Calculations on one impact of a neutral 25 eV Kr atom on clean W(110) (0° off normal, aimed 0.1 Å from the uppermost W, initial line of flight 0.10 Å from top W and 1.48 Å from W at depth 2.1 Å, T_sub = 0 K) with r2SCAN molecular dynamics (remark: one trajectory, not a mean) yield a kinetic energy of the scattered Kr of 6.21 eV, a retained energy fraction of reflected Kr of 24.9 %, a θ_f (scattered Kr, from normal) of 9 degrees and a deflection angle of the reflected Kr from its incoming direction of 171 degrees.